Calculated properties

Task: estimate the LDA result for Si_Tl (6-fold site) in Nb₂Tl₅S₄Cl₉ in Immm (1/10 substitution) (remark: doubtful).
Answer: calculated largest energy gap near the Fermi level 0.777 eV

Task: estimate the PBEsol result for Mg₄AgGa₅(1 1 0) surface in P4/mmm (film thickness 6.3 Å).
Answer: electron work function 3.97 eV

Task: estimate the r2SCAN+D3(BJ)+SOC result for Mg₂YAg(1 1 0) surface in F4̄3m (film thickness 12.4 Å).
Answer: electron work function 3.50 eV

Task: estimate the HSE06 result for Hf_Ca in Ca₂Zn₃InGa₄ in C222 (1/6 substitution).
Answer: D(E) averaged from about 0.4 eV below to about 0.4 eV above EF 0.210 states/eV per atom

Q: What does optPBE-vdW give for Ag₃AsS₄(1 0 0) surface in I4̄2m (film thickness 5.6 Å)?
A: The electron affinity is 4.49 eV.

Task: estimate the optB88-vdW result for an isolated sheet of ZrF₄.
Answer: electron affinity 4.26 eV

Task: estimate the r2SCAN result for neutral Cu_Au (10-fold site) in CaAu₁₀Cu₂ in P1̄ (pure-element reservoirs, 26-atom supercell).
Answer: formation energy E_f -0.16 eV

Q: What does PBEsol give for Ca2Pt3Sn in R-3m?
A: The unit cell dimension a is 5.609 Å and the c is 12.90 Å.